Compound, Symmetry, Case, Method, Result, lab value
rhombohedral Ca2Ni3F12, R-3, -, "PET-OMat, harmonic (on a structure that the potential relaxed and DFT didn't)", "lowest zone-center optical phonon frequency (MLIP, imaginary shown as negative) 87 1/cm; highest zone-centre mode wavenumber from an ML force field neglecting LO/TO splitting 631 1/cm; lowest phonon frequency at cell-doubling wavevectors from a machine-learning potential (negative if imaginary) 47 1/cm; largest imaginary phonon frequency from a machine-learning potential (given as negative, 0 if none) 0 1/cm; maximum phonon frequency (machine-learning potential) 635 1/cm; average vibrational frequency calculated with a machine-learned force field 282 1/cm", -
rhombohedral BaCd(CO3)2, R-3c, -, "PET-MAD, harmonic (on a structure that the potential relaxed and DFT didn't)", "lowest zone-center optical phonon frequency (MLIP, imaginary shown as negative) -49 1/cm; highest zone-centre mode wavenumber from an ML force field neglecting LO/TO splitting 1398 1/cm; lowest phonon frequency at cell-doubling wavevectors from a machine-learning potential (negative if imaginary) -46 1/cm; largest imaginary phonon frequency from a machine-learning potential (given as negative, 0 if none) -49 1/cm; maximum phonon frequency (machine-learning potential) 1479 1/cm", -
orthorhombic RhH3, Immm, -, "a learned potential, harmonic, on a structure that the potential relaxed and DFT didn't", "lowest zone-center optical phonon frequency (MLIP, imaginary shown as negative) 150 1/cm; highest zone-centre mode wavenumber from an ML force field neglecting LO/TO splitting 1375 1/cm; lowest phonon frequency at cell-doubling wavevectors from a machine-learning potential (negative if imaginary) 46 1/cm; largest imaginary phonon frequency from a machine-learning potential (given as negative, 0 if none) 0 1/cm; maximum phonon frequency (machine-learning potential) 1391 1/cm; average vibrational frequency calculated with a machine-learned force field 794 1/cm", -
PdTa2S6, C2/m, -, "PET-MAD, harmonic (on a structure that the potential relaxed and DFT didn't)", "lowest zone-center optical phonon frequency (MLIP, imaginary shown as negative) 62 1/cm; highest zone-centre mode wavenumber from an ML force field neglecting LO/TO splitting 385 1/cm; lowest phonon frequency at cell-doubling wavevectors from a machine-learning potential (negative if imaginary) 6 1/cm; largest imaginary phonon frequency from a machine-learning potential (given as negative, 0 if none) 0 1/cm; maximum phonon frequency (machine-learning potential) 388 1/cm; average vibrational frequency calculated with a machine-learned force field 231 1/cm", -
rhombohedral Na7Sb6S13, R-3, -, "a learned potential, harmonic, on a structure that the potential relaxed and DFT didn't", "lowest zone-center optical phonon frequency (MLIP, imaginary shown as negative) 48 1/cm; highest zone-centre mode wavenumber from an ML force field neglecting LO/TO splitting 290 1/cm; lowest phonon frequency at cell-doubling wavevectors from a machine-learning potential (negative if imaginary) -47 1/cm; largest imaginary phonon frequency from a machine-learning potential (given as negative, 0 if none) -47 1/cm; maximum phonon frequency (machine-learning potential) 299 1/cm", -
orthorhombic CsAsO3, C2221, -, "PET-MAD, harmonic (on a structure that the potential relaxed and DFT didn't)", "lowest zone-center optical phonon frequency (MLIP, imaginary shown as negative) 19 1/cm; highest zone-centre mode wavenumber from an ML force field neglecting LO/TO splitting 933 1/cm; lowest phonon frequency at cell-doubling wavevectors from a machine-learning potential (negative if imaginary) -20 1/cm; largest imaginary phonon frequency from a machine-learning potential (given as negative, 0 if none) -20 1/cm; maximum phonon frequency (machine-learning potential) 963 1/cm", -
Th3Pt3Sb4, I-43d, -, "PET-MAD, harmonic, on a structure that the potential relaxed and DFT didn't", "lowest zone-center optical phonon frequency (MLIP, imaginary shown as negative) 63 1/cm; highest zone-centre mode wavenumber from an ML force field neglecting LO/TO splitting 171 1/cm; lowest phonon frequency at cell-doubling wavevectors from a machine-learning potential (negative if imaginary) 47 1/cm; largest imaginary phonon frequency from a machine-learning potential (given as negative, 0 if none) 0 1/cm; maximum phonon frequency (machine-learning potential) 171 1/cm; average vibrational frequency calculated with a machine-learned force field 110 1/cm", -
monoclinic ZnCN2, Cm, -, "PET-MAD, harmonic (on a structure that the potential relaxed and DFT didn't)", "lowest zone-center optical phonon frequency (MLIP, imaginary shown as negative) -133 1/cm; highest zone-centre mode wavenumber from an ML force field neglecting LO/TO splitting 2087 1/cm; lowest phonon frequency at cell-doubling wavevectors from a machine-learning potential (negative if imaginary) -133 1/cm; largest imaginary phonon frequency from a machine-learning potential (given as negative, 0 if none) -133 1/cm; maximum phonon frequency (machine-learning potential) 2182 1/cm", -
tetragonal LuNi4P2, P42/mnm, -, "PET-MAD, harmonic (on a structure that the potential relaxed and DFT didn't)", "lowest zone-center optical phonon frequency (MLIP, imaginary shown as negative) 88 1/cm; highest zone-centre mode wavenumber from an ML force field neglecting LO/TO splitting 332 1/cm; lowest phonon frequency at cell-doubling wavevectors from a machine-learning potential (negative if imaginary) 65 1/cm; largest imaginary phonon frequency from a machine-learning potential (given as negative, 0 if none) 0 1/cm; maximum phonon frequency (machine-learning potential) 357 1/cm; average vibrational frequency calculated with a machine-learned force field 198 1/cm", -
trigonal KYMgCl6, P312, -, "a learned potential, harmonic, on a structure that the potential relaxed and DFT didn't", "lowest zone-center optical phonon frequency (MLIP, imaginary shown as negative) -31 1/cm; highest zone-centre mode wavenumber from an ML force field neglecting LO/TO splitting 287 1/cm; lowest phonon frequency at cell-doubling wavevectors from a machine-learning potential (negative if imaginary) -13 1/cm; largest imaginary phonon frequency from a machine-learning potential (given as negative, 0 if none) -31 1/cm; maximum phonon frequency (machine-learning potential) 329 1/cm", -
tetragonal ordered Cs0.5K0.5AuS2, P4/mnc, element: K, "PET-MAD, harmonic, on a structure that the potential relaxed and DFT didn't", "lowest zone-center optical phonon frequency (MLIP, imaginary shown as negative) 23 1/cm; highest zone-centre mode wavenumber from an ML force field neglecting LO/TO splitting 333 1/cm; lowest phonon frequency at cell-doubling wavevectors from a machine-learning potential (negative if imaginary) 19 1/cm; largest imaginary phonon frequency from a machine-learning potential (given as negative, 0 if none) 0 1/cm; maximum phonon frequency (machine-learning potential) 341 1/cm; average vibrational frequency calculated with a machine-learned force field 167 1/cm", -
tetragonal MoO3, P4/nmm, -, "a learned potential, harmonic, on a structure that the potential relaxed and DFT didn't", "lowest zone-center optical phonon frequency (MLIP, imaginary shown as negative) -456 1/cm; highest zone-centre mode wavenumber from an ML force field neglecting LO/TO splitting 1017 1/cm; lowest phonon frequency at cell-doubling wavevectors from a machine-learning potential (negative if imaginary) -483 1/cm; largest imaginary phonon frequency from a machine-learning potential (given as negative, 0 if none) -483 1/cm; maximum phonon frequency (machine-learning potential) 1045 1/cm", "MoO3 (Pnma): highest zone-centre phonon = 1004 cm⁻¹ (298 K, b_u Mo-O1 stretch, infrared spectroscopy)"